Calculated properties

a-Ba0.6Ca0.4O/GaN gate stack by dielectric-dependent PBE0 (remark: a learned potential made the glass) → calculated dielectric film band gap (Eg) 4.222 eV
a-Zr0.8Ta0.2O2.1/WSe2 monolayer gate stack by dielectric-dependent PBE0 (remark: a learned potential made the glass; this method failed its lab check) → calculated dielectric film band gap (Eg) 5.549 eV
a-Hf0.8Al0.2O1.9/Si3Ge gate stack by dielectric-dependent PBE0 (remark: a learned potential made the glass; this method failed its lab check) → calculated dielectric film band gap (Eg) 6.390 eV
a-Si0.7Al0.3O1.13N0.48/GaN gate stack by dielectric-dependent PBE0 (remark: a learned potential made the glass) → calculated dielectric film band gap (Eg) 6.600 eV
a-Ga0.7Ti0.3O1.65/GaN gate stack by dielectric-dependent PBE0 (remark: a learned potential made the glass) → calculated dielectric film band gap (Eg) 5.225 eV
amorphous AlLaO3 on Ga2AsSb by dielectric-dependent PBE0 (remark: a learned potential made the glass; this method failed its lab check) → calculated dielectric film band gap (Eg) 6.144 eV
a-Al0.9Zr0.1O1.13N0.28/GaN gate stack by dielectric-dependent PBE0 (remark: a learned potential made the glass) → calculated dielectric film band gap (Eg) 5.845 eV
a-Sc2O3/Si3Ge gate stack by dielectric-dependent PBE0 (remark: a learned potential made the glass; this method failed its lab check) → calculated dielectric film band gap (Eg) 5.777 eV
a-TiO2/WS2 monolayer gate stack by dielectric-dependent PBE0 (remark: a learned potential made the glass; this method failed its lab check) → calculated dielectric film band gap (Eg) 4.661 eV
amorphous Ta0.6La0.4O1.8N0.2 on Si by dielectric-dependent PBE0 (remark: a learned potential made the glass; this method failed its lab check) → calculated dielectric film band gap (Eg) 5.011 eV
a-Ho0.9Si0.1O1.55/GaN gate stack by dielectric-dependent PBE0 (remark: a learned potential made the glass; 4f levels left out) → calculated dielectric film band gap (Eg) 5.831 eV
amorphous B0.6Zn0.4O0.79N0.34 on Si by dielectric-dependent PBE0 (remark: a learned potential made the glass; this method failed its lab check) → calculated dielectric film band gap (Eg) 5.412 eV
a-B2O3/WS2 monolayer gate stack by dielectric-dependent PBE0 (remark: a learned potential made the glass; this method failed its lab check) → calculated dielectric film band gap (Eg) 10.383 eV
a-Pr0.7Al0.3O1.5/4H-SiC gate stack by dielectric-dependent PBE0 (remark: a learned potential made the glass; 4f levels left out) → calculated dielectric film band gap (Eg) 5.345 eV
amorphous Hf0.7Al0.3O1.85 on AlGaAs2 by dielectric-dependent PBE0 (remark: a learned potential made the glass; this method failed its lab check) → calculated dielectric film band gap (Eg) 6.377 eV
a-Hf0.7Nb0.3O1.84N0.2/GaN gate stack by dielectric-dependent PBE0 (remark: a learned potential made the glass) → calculated dielectric film band gap (Eg) 4.745 eV
a-Al0.7Y0.3O1.5/Si gate stack by dielectric-dependent PBE0 (remark: a learned potential made the glass; this method failed its lab check) → calculated dielectric film band gap (Eg) 6.579 eV
a-La0.6Y0.4O1.5/4H-SiC gate stack by dielectric-dependent PBE0 (remark: a learned potential made the glass) → calculated dielectric film band gap (Eg) 5.298 eV
amorphous Ga2O3 on Si by dielectric-dependent PBE0 (remark: a learned potential made the glass; this method failed its lab check) → calculated dielectric film band gap (Eg) 4.686 eV
amorphous B0.5Ga0.5O1.09N0.27 on 4H-SiC by dielectric-dependent PBE0 (remark: a learned potential made the glass) → calculated dielectric film band gap (Eg) 5.590 eV
amorphous Hf0.9Sc0.1O1.95 on GaP by dielectric-dependent PBE0 (remark: a learned potential made the glass; this method failed its lab check) → calculated dielectric film band gap (Eg) 6.061 eV
a-ScO0.91N0.39/GaN gate stack by dielectric-dependent PBE0 (remark: a learned potential made the glass) → calculated dielectric film band gap (Eg) 3.968 eV
a-Zr0.8Ta0.2O2.1/4H-SiC gate stack by dielectric-dependent PBE0 (remark: a learned potential made the glass) → calculated dielectric film band gap (Eg) 5.549 eV
a-Al0.8Be0.2O1.4/4H-SiC gate stack by dielectric-dependent PBE0 (remark: a learned potential made the glass) → calculated dielectric film band gap (Eg) 7.332 eV
a-B2O3/SiGe3 gate stack by dielectric-dependent PBE0 (remark: a learned potential made the glass; this method failed its lab check) → calculated dielectric film band gap (Eg) 10.384 eV
a-Zr0.8Dy0.2O1.9/GaN gate stack by dielectric-dependent PBE0 (remark: a learned potential made the glass; 4f levels left out) → calculated dielectric film band gap (Eg) 5.569 eV
a-Ga0.8Nb0.2O1.7/GaN gate stack by dielectric-dependent PBE0 (remark: a learned potential made the glass) → calculated dielectric film band gap (Eg) 5.407 eV
a-Y0.9Ti0.1O1.55/GaN gate stack by dielectric-dependent PBE0 (remark: a learned potential made the glass) → calculated dielectric film band gap (Eg) 5.743 eV
a-Si0.7Al0.3O1.85/GaN gate stack by dielectric-dependent PBE0 (remark: a learned potential made the glass) → calculated dielectric film band gap (Eg) 8.938 eV
amorphous Ga0.6Y0.4O1.5 on SiGe by dielectric-dependent PBE0 (remark: a learned potential made the glass; this method failed its lab check) → calculated dielectric film band gap (Eg) 5.309 eV
amorphous Dy0.7Hf0.3O1.65 on monolayer MoS2 by dielectric-dependent PBE0 (remark: a learned potential made the glass; this method failed its lab check; 4f levels left out) → calculated dielectric film band gap (Eg) 5.870 eV
amorphous Si0.8Sr0.2O1.8 on 3C-SiC by dielectric-dependent PBE0 (remark: a learned potential made the glass; this method failed its lab check) → calculated dielectric film band gap (Eg) 8.194 eV